hexagonal Y₂NiSi₃ [P6/mmm, No. 191], neutral Ni antisite on the Si site, supercell size: 24 atoms, reference: pure elements by r2SCAN -> energy of formation 1.13 eV
rhombohedral Cr₂TiZr₂N₅ [R3m, No. 160], neutral vacancy on the Zr sublattice (site 1 of 2), supercell size: 40 atoms, reference: pure elements by r2SCAN (remark: not the ground state) -> energy of formation 2.39 eV
tetragonal La₂Ir₄CuAs₃ [P-4m2, No. 115], neutral vacancy on the As sublattice (4-fold site), supercell size: 40 atoms, reference: pure elements by r2SCAN -> energy of formation 3.52 eV
hexagonal HfZrCGe [P-6m2, No. 187], neutral vacancy on the Ge sublattice (next to 6 Zr), supercell size: 32 atoms, reference: pure elements by optB88-vdW (remark: doubtful: it includes the strain energy of another functional's geometry) -> energy of formation 2.21 eV
tetragonal Pt₈In₂P [P4/mmm, No. 123], neutral In interstitial, supercell size: 33 atoms, reference: pure elements by r2SCAN -> energy of formation 2.86 eV
NaSr4B3N6 [Im-3m], neutral B interstitial, 28-atom cell, from the pure elements by r2SCAN -> energy of formation 3.51 eV
Cd10SSe5Te4 [P1], neutral Se vacancy (site 5 of 5), 40-atom cell, from the pure elements by N12 (remark: doubtful: it includes the strain energy of another functional's geometry) -> energy of formation 2.54 eV
WMoSe2Te2 [Pmm2], neutral Te vacancy (next to 3 Mo), 24-atom cell, from the pure elements by SevenNet-0 (machine-learned potential) (remark: doubtful: it includes the strain energy of another functional's geometry) -> energy of formation 2.05 eV
tetragonal Au₁₂AgZn₃ [P4/mmm, No. 123], neutral Ag interstitial, supercell size: 32 atoms, reference: pure elements by PET-MAD-S 1.6 (machine-learned potential) -> energy of formation 2.09 eV
triclinic Ga₇As₅Sb₂ [P1, No. 1], neutral vacancy on the Sb sublattice (site 2 of 2), supercell size: 28 atoms, reference: pure elements by PBEsol -> energy of formation 2.50 eV
Ta3Pd7Au2 [I4/mmm], neutral Ta vacancy (next to 12 Pd), 24-atom cell, from the pure elements by HSE06 (remark: doubtful: it includes the strain energy of another functional's geometry) -> energy of formation 3.55 eV
monoclinic Pt₄Sn [C2/c, No. 15], neutral vacancy on the Sn sublattice, Pt-rich case, periodic cell with 30 atoms by HSE06 (remark: doubtful: it includes the strain energy of another functional's geometry) -> energy of formation 1.45 eV
Sr4Zn2AlSi5 [P-6m2], neutral Si vacancy (site 2 of 4), 36-atom cell, from the pure elements by PET-MAD-S 1.6 (machine-learned potential) -> energy of formation -0.06 eV
Sr2Pt3PdAl4 [P-4m2], neutral Pt-on-Al antisite (site 2 of 3), 30-atom cell, from the pure elements by HSE06 (remark: doubtful: it includes the strain energy of another functional's geometry) -> energy of formation 0.66 eV
ScPd2Ag [P4/mmm], neutral Sc vacancy, 32-atom cell, from the pure elements by r²SCAN+D3(BJ) -> energy of formation 2.70 eV
orthorhombic Zr₃NbC₄ [Cmmm, No. 65], neutral vacancy on the Zr sublattice (site 1 of 2), supercell size: 32 atoms, reference: pure elements by PBEsol -> energy of formation 7.98 eV